First-principles data

Within transition-state theory on rev-vdW-DF2//r2SCAN+rVV10, the reaction O-SiH2(NEt2)* + H2O → O-SiH2(OH)* + HNEt2 (co-reactant's ligand exchange; following O-H* + SiH2(NEt2)2 → O-SiH2(NEt2)* + HNEt2; the grafted Si is bonded to one O of the surface) on amorphous InGaZnO₄ surface with an OH density of 6.9 nm⁻² (1.16 nm² cell) (remark: r2SCAN+rVV10 missed its lab check on barriers; a lower path may exist; one patch of a glass that a learned potential made) is found to have a log₁₀ of the rate of crossing the barrier from the gas, per free site, in s⁻¹, at p = 1 Torr and T = 100 °C of 0.7, a log₁₀ of the rate of crossing the barrier from the gas, per free site, in s⁻¹, at p = 1 Torr and T = 200 °C of 0.8, a log₁₀ of the rate of crossing the barrier from the gas, per free site, in s⁻¹, at p = 1 Torr and T = 300 °C of 0.8, a log₁₀ of the rate of crossing the barrier from the gas, per free site, in s⁻¹, at p = 1 Torr and T = 400 °C of 0.8, a log10 of the rate constant in s⁻¹ from the adsorbed state at 100 °C of 2.1 and a log10 of the rate constant in s⁻¹ from the adsorbed state at 200 °C of 4.1.

the dipolar dissociation (DD) channel e⁻ + RuOI → I⁻ + [RuO]⁺ + e⁻ (gas phase) was studied in ωB97M-V//ωB97X-D3(BJ) (remark: not checked against measurements; a ground state's spin is unsure), where its 0 K thermochemical limit for the reaction equals 7.87 eV.

the dissociation of aqueous [TaF₃(OH)₂(H₂O)] into H⁺ and [TaOF₃(OH)(H₂O)]⁻ was studied in r2SCAN-D4/SMD//B3LYP-D4 with 12 explicit outer waters (remark: the same calculation in ωB97M-V/SMD missed its lab check; the method's mean absolute error on like measurements is 2.6 log units), where its −log₁₀ Ka (T = 25 °C) equals 0.0.

Within one-shot HSE06 on r2SCAN+rVV10 orbitals and geometries, a free-standing (100) film of 6 cation layers cut from antipolar orthorhombic (Pbca) Hf0.5Zr0.5O2 (indexed on a 10.0 × 5.2 × 5.1 Å cell, Hf and Zr in alternate planes, with 2 × (O replaced by 2 F) on each face per 27 Å² cell) (remark: not checked against measurements; the k-mesh can miss a band edge) is found to have an ionisation energy I (mean of top and bottom faces) of 8.47 eV, a mean electron affinity of the two faces of 2.90 eV and a calculated VBM–CBM gap (counting any surface states) of 5.57 eV.